Computed values

rev-vdW-DF2 gives a two-dimensional (2D) nanosheet of Ta2Mo3S10 (Cm) (N = 2 layers) a density of states within about 0.2 eV of the Fermi energy of 0.322 states/eV per atom.
DFT-r2SCAN gives a substitutional niobium impurity at the nickel site (NbNi) in hexagonal perovskite barium nickel trioxide (on 1 of 6 sublattice sites) a total spin magnetic moment of the cell of 1 μ_B and a highest spin moment of any atom of 0.467 μ_B.
WC gives neutral antisite zinc on the tungsten sublattice (ZnW) in HfWZn4 (F-43m) (calculated in a cell of 24 atoms) a density of states within about 0.4 eV of the Fermi energy of 0.449 states/eV per atom.
DFT-r2SCAN gives Ca5ZnIn4 (P4/mmm) an average volume per atom of 27.5 Å^3/atom.
DFT (LDA) gives the InGeI3(110) surface (Cmcm) (16.5-Å-thick slab) (remark: doubtful: it includes the strain energy of another functional's geometry) a surface energy of 0.25 J/m^2.
PET-MAD-S 1.6 (machine-learned potential) predicts that a neutral Sb-on-S antisite in Ba4SbS2 (P21/m) (28-atom cell, from the pure elements) has an energy of formation of 1.74 eV.
DFT-r2SCAN predicts that substitutional copper on the boron site in wurtzite BN (1 in 24) has a substitution energy of 8.21 eV.
DFT-PBEsol predicts that CsLiCdTe2 (I-4m2) has an effective mass of electrons of 0.17 mₑ.
DFT-PBEsol gives VPt8 (I4/mmm) (remark: without LO-TO splitting) a maximum zone-center phonon frequency (no LO-TO splitting) of 197 cm^-1.
DFT-r2SCAN predicts that Al2Ge2O7 (Fd-3m) (remark: doubtful) has a reciprocal of the direction-averaged inverse hole effective mass of 0.896 mₑ.
DFT (LDA) gives a slab model of the (001) surface of columbium (thickness ≈ 14 Å, Ti substituted for the outermost Nb) a density of states within about 0.2 eV of the Fermi energy of 1.680 states/eV per atom, a spin polarization near E_F of 0.31 % and a highest spin moment of any atom of 0.334 μ_B.
DFT-r2SCAN predicts that In substituting for Bi in Pt2BiSe3 (R-3m) (1 in 4) has a density of states within about 0.4 eV of the Fermi energy of 0.373 states/eV per atom.
DFT-r2SCAN predicts that neutral antisite ruthenium on the magnesium sublattice (RuMg) in MgRuIrSn (F-43m) (calculated in a cell of 32 atoms) has an average nearest-neighbor outward relaxation at the defect site of -0.046 angstrom and a maximum host-atom displacement of 0.082 angstrom.
OFR2 predicts that a neutral argon interstitial defect (Ar_i) in TaSe4 (C2/c) (calculated in a cell of 30 atoms) has a density of states within about 0.4 eV of the Fermi energy of 0.245 states/eV per atom.
PET-OMat-S (machine-learned potential) gives HfTiTa2Ge2 (I4mm) a lowest zone-center optical phonon frequency (negative if imaginary) of 87.29 cm^-1.
DFT-r2SCAN gives Sc5ZrN6 (C2/m) a density of states within about 0.4 eV of the Fermi energy of 0.126 states/eV per atom, an isotropic shear modulus μ (Hill approximation) of 172.7 GPa, a polycrystalline Young's modulus (Hill) of 411.2 GPa, a Poisson's ratio from the Hill-averaged bulk and shear moduli of 0.191, a longitudinal wave velocity of the polycrystalline aggregate of 9.675 km s⁻¹ and a polycrystalline transverse sound velocity of 5.981 km s⁻¹.
r2SCAN+D4 predicts that Au5Cu6Zn (Immm) has an average volume per atom of 14.1 Å^3/atom.
DFT-r2SCAN gives Zr6C5O (C2/m) a density of states within about 0.4 eV of the Fermi energy of 0.209 states/eV per atom, an isotropic shear modulus μ (Hill approximation) of 174.4 GPa, a polycrystalline Young's modulus (Hill) of 416.6 GPa, a Poisson's ratio from the Hill-averaged bulk and shear moduli of 0.195, a longitudinal wave velocity of the polycrystalline aggregate of 8.300 km s⁻¹ and a polycrystalline transverse sound velocity of 5.111 km s⁻¹.
DFT-PBEsol predicts that a neutral indium vacancy defect (VIn) in Ca3AuIn3Ge2 (P31m) (calculated in a cell of 27 atoms) has a density of states within about 0.4 eV of the Fermi energy of 0.293 states/eV per atom.
DFT-HSE06 gives a substitutional sodium impurity at the tantalum site (NaTa) (site 2 of 2) in 6R-tantalum disulphide (R3m) (on 1 of 8 sublattice sites) a density of states within about 0.4 eV of the Fermi energy of 0.398 states/eV per atom.
DFT-PBEsol gives the HfRhSi(010) surface (Pnma) (7.8-Å-thick slab) a work function Φ of 4.48 eV.
optB88-vdW gives VC (P-6m2) a magnetization M of 0.30 Bohr magnetons per atom.
r2SCAN+SOC gives Ti3TaRu2 (P4/mmm) a density of states within about 0.4 eV of the Fermi energy of 0.612 states/eV per atom.
r2SCAN+D3(BJ) predicts that Zr2TaSe2S3Te (Cm) has an enthalpy of formation of -1.39 eV atom⁻¹.
DFT-r2SCAN predicts that a substitutional hafnium impurity at the sodium site (HfNa) (next to 8 Na) in ordered Na0.625Li0.375 (Im-3m) (on 1 of 20 sublattice sites) has a density of states within about 0.4 eV of the Fermi energy of 0.546 states/eV per atom.
DFT-HSE06 gives a neutral tin vacancy defect (VSn) (next to 1 Ge and 3 Si) in ordered Sn0.125Ge0.3125Si0.5625 (P1) (calculated in a cell of 32 atoms) a calculated occupied-unoccupied gap of 0.000 eV.
PET-MAD-S 1.6 (machine-learned potential) predicts that the rhombohedral polonium(10-10) surface (6.9-Å-thick slab) has a surface energy of 0.25 J/m^2.
MACE-MPA-0 (machine-learned potential) predicts that Hf3ZnO (Cmcm) has a bulk modulus B of 163 GPa.
DFT-PBEsol gives a substitutional zinc impurity at the gallium site (ZnGa) (site 1 of 5) in InGa5PSb5 (P3m1) (on 1 of 20 sublattice sites) (remark: doubtful: the moment doesn't fit the electron count, so bands are partly filled on this k-mesh) a total spin magnetic moment of the cell of 0.636 μ_B and a highest spin moment of any atom of 0.044 μ_B.
r2SCAN+D3(BJ)-ATM gives a neutral Ga-on-Al antisite (site 4 of 5) in GaAl5P2As4 (P3m1) (48-atom cell, from the pure elements) an energy of formation of 0.42 eV.
LC-ωPBE gives a neutral chlorine interstitial (Cl_i) in CsLiTeCl6 (P312) (calculated in a cell of 27 atoms) (remark: doubtful: the run may have ended in a false, metastable or unconverged electronic or spin state) a calculated widest gap in the density of states around E_F of 3.962 eV, a calculated occupied-unoccupied gap of 0.000 eV, a total spin magnetic moment of the cell of 0.000 μ_B and a highest spin moment of any atom of 0.000 μ_B.
DFT-PBEsol gives neutral antisite aluminum on the sulfur sublattice (AlS) (site 2 of 3) in Li5AlS4 (P2_1/m) (calculated in a cell of 40 atoms) a calculated widest gap in the density of states around E_F of 1.337 eV and a calculated occupied-unoccupied gap of 0.514 eV.